Crystal & Space group & System & Theory & Remark & DOS near E$_F$ (about ±0.2 eV) [states/eV per atom] \\
\hline
Mo$_2$Re & Fmmm & (100)-oriented surface, d$_{slab}$ = 7.8 Å & DFT-PBEsol & - & 1.151 \\
AgInSe$_2$ (silver indium diselenide) & P4/nmm & (100)-oriented surface, d$_{slab}$ = 3.9 Å & DFT-PBEsol & - & 0.216 \\
Si$_2$CGe & P$\bar{4}$m2 & - & DFT-r2SCAN & - & 0.061 \\
CSi$_3$ & P3m1 & (11$\bar{2}$0)-oriented surface, d$_{slab}$ = 10.1 Å & WC & - & 0.143 \\
Ru (ruthenium metal) & - & (111)-oriented slab, around 11 Å in thickness & DFT-PBEsol & - & 1.232 \\
Cu$_2$GaAl$_2$ & P3m1 & (11$\bar{2}$0)-oriented surface, d$_{slab}$ = 4.1 Å & rev-vdW-DF2 & doubtful & 0.330 \\
ordered TiGe$_{0.5}$Si$_{1.5}$ & C2 & (100)-oriented surface, d$_{slab}$ = 8.4 Å & DFT-PBEsol & - & 0.482 \\
PdNiGe & Pmn2$_1$ & (100)-oriented surface, d$_{slab}$ = 7.8 Å & DFT-r2SCAN & - & 0.607 \\